Calculated properties

formula, symmetry, case, method, remark, result, measured
MnAg2GeS4, "I-4, no. 82", "phosphorus incorporated on the sulfur sublattice, 1 in 16", DFT (r2SCAN), -, a 5.722 angstrom; length of lattice vector c 10.74 angstrom; average distance from the dopant site to its 4 nearest neighbors 2.369 angstrom; volume change per atom -0.353 %, -
β-Pt3Nb, -, "manganese incorporated on the platinum sublattice (site 3 of 4), 1 in 24", DFT (PBEsol), -, a 4.871 angstrom; cell parameter along the b axis 5.520 angstrom; length of lattice vector c 9.295 angstrom; average distance from the dopant site to its 12 nearest neighbors 2.774 angstrom; volume change per atom -0.255 %, -
α-quartz SiO2, "P3221, no. 154", "vanadium incorporated on the silicon sublattice, 1 in 9", hybrid DFT (HSE06), -, a 5.038 angstrom; length of lattice vector c 5.499 angstrom; average distance from the dopant site to its 4 nearest neighbors 1.763 angstrom; volume change per atom 3.809 %, -
La2AuGe, P4/mmm, -, DFT (PBEsol), -, a 3.634 angstrom; length of lattice vector c 7.671 angstrom, -
Fe2NaK3O8, "P-3m1, no. 164", "manganese incorporated on the iron sublattice, 1 in 4", DFT (r2SCAN), -, a 5.771 angstrom; length of lattice vector c 7.486 angstrom; average distance from the dopant site to its 4 nearest neighbors 1.637 angstrom; volume change per atom 0.046 %, -
MoCrNa2O4, "P2/m, no. 10", "antimony incorporated on the molybdenum sublattice, 1 in 4", DFT (r2SCAN), doubtful, a 5.468 angstrom; cell parameter along the b axis 3.041 angstrom; length of lattice vector c 5.641 angstrom; average distance from the dopant site to its 6 nearest neighbors 2.255 angstrom; volume change per atom 4.593 %, -
Ti2La2SiO9, "C2/m, no. 12", "bismuth incorporated on the titanium sublattice (site 1 of 2), 1 in 4", DFT (r2SCAN), -, a 17.21 angstrom; cell parameter along the b axis 5.985 angstrom; length of lattice vector c 7.630 angstrom; average distance from the dopant site to its 6 nearest neighbors 2.176 angstrom; volume change per atom 4.408 %, -
SnZrSe4, "Cmc21, no. 36", "lanthanum incorporated on the zirconium sublattice, 1 in 6", r2SCAN+D3(BJ), -, a 3.883 angstrom; cell parameter along the b axis 15.36 angstrom; length of lattice vector c 10.90 angstrom; average distance from the dopant site to its 8 nearest neighbors 3.041 angstrom; volume change per atom 2.208 %, -
YCaS2, "P63/mmc, no. 194", "strontium incorporated on the calcium sublattice, 1 in 8", DFT (r2SCAN), -, a 3.922 angstrom; length of lattice vector c 13.41 angstrom; average distance from the dopant site to its 6 nearest neighbors 2.920 angstrom; volume change per atom 1.074 %, -
BiO2, "Pnna, no. 52", -, DFT (r2SCAN), -, a 5.804 angstrom; cell parameter along the b axis 12.08 angstrom; length of lattice vector c 5.097 angstrom, -
Sb2Te3, "C2/m, no. 12", -, r2SCAN+D3(BJ), -, a 7.416 angstrom; cell parameter along the b axis 4.277 angstrom; length of lattice vector c 10.63 angstrom; ρ_calc 6.346 g/cm3; average nearest-neighbor distance ⟨dNN⟩ 3.030 angstrom; Te–neighbour distance averaged over the 3 closest atoms 3.052 angstrom, "Sb2Te3 (rhombohedral, R-3m): density = 6.5 g/cm³"
AlGa4As2Sb3, "Cm, no. 8", -, DFT (r2SCAN), -, a 13.94 angstrom; cell parameter along the b axis 4.210 angstrom; length of lattice vector c 10.32 angstrom, -
Ni3Ge, "P63/mmc, no. 194", -, DFT (r2SCAN), -, a 5.023 angstrom; length of lattice vector c 4.040 angstrom, -
Zn2SiO5, "Cm, no. 8", "copper incorporated on the zinc sublattice, 1 in 8", hybrid DFT (HSE06), -, a 7.614 angstrom; cell parameter along the b axis 11.21 angstrom; length of lattice vector c 5.120 angstrom; average distance from the dopant site to its 4 nearest neighbors 1.971 angstrom; volume change per atom -0.403 %, -
NiN2S2, C2/m, "P substituting for S, 25% P", r2SCAN+D3(BJ), -, a 5.903 angstrom; cell parameter along the b axis 3.374 angstrom; average distance from the dopant site to its 3 nearest neighbors 2.186 angstrom, -
YSbS3, "P21/m, no. 11", "silicon incorporated on the antimony sublattice, 1 in 6", DFT (r2SCAN), -, a 7.528 angstrom; cell parameter along the b axis 3.990 angstrom; length of lattice vector c 7.702 angstrom; average distance from the dopant site to its 3 nearest neighbors 2.181 angstrom; volume change per atom -1.051 %, -